First-principles data

HSE06 ΔSCF on r2SCAN geometries predicts that a Sn substitutional paired with a N substitutional in elemental silicon (Si) (charge -1, atom: Si with 1 N at 1.84 Å and 3 Si at 2.36 to 2.43 Å, 1.8 Å from the defect) (remark: such values missed their lab check; one k-point can split like atoms by about 0.3 eV; the frozen core may make Si's shifts 10 to 20% too large) has a change in silicon 2p binding energy from its perfect-crystal value of 0.66 eV.

HSE06 ΔSCF predicts that a Si atom (bonded to 4 C at 1.83 to 2.01 Å; 0.8 Å into the 4H-SiC from the interface at the Si face (0001) of 4H-SiC) in a stack of model 2 of the polar SiO2/4H-SiC interfaces (remark: atoms' shifts narrowly missed their lab check; one small model of the interface; the frozen core made Si's shifts 12% too large in test molecules) has an E_B − ⟨E_B⟩ for Si 2p (average taken inside the 4H-SiC) of -0.01 eV.

HSE06 ΔSCF gives the mean line of the regular Si atoms inside the amorphous SiO2 in a stack of Si(001)–SiO2 interface model 2 (remark: one small model of the interface; the frozen core made Si's shifts 12% too large in test molecules; includes this model's interface dipole) a Si 2p XPS peak shift towards higher binding energy from the average position inside the elemental silicon of 4.08 eV.

r2SCAN ΔSCF predicts that a Zn substitutional on Si in sinoite (disilicon dinitride oxide) (charge -2, atom: Si with 1 O at 1.56 Å and 3 N at 1.75 Å, 3.1 Å from the defect) (remark: such values missed their lab check; the frozen core may make Si's shifts 10 to 20% too large) has a change in silicon 2p binding energy from its perfect-crystal value of -1.97 eV, a Si 2p initial-state CLS vs. defect-free bulk of -1.94 eV and a final-state contribution to the Si 2p core-level shift relative to the perfect crystal of -0.03 eV.

PBEsol ΔSCF on r2SCAN geometries gives a vacancy of N in β-Si3N4 (space group P63/m) (charge -3, on the N site with 3 Si at 1.73 to 1.74 Å, atom: Si with 3 N at 1.82 to 1.97 Å and 2 Si at 2.44 Å, 1.3 Å from the defect) (remark: such values missed their lab check; the frozen core may make Si's shifts 10 to 20% too large) a change in silicon 2p binding energy from its perfect-crystal value of -3.57 eV.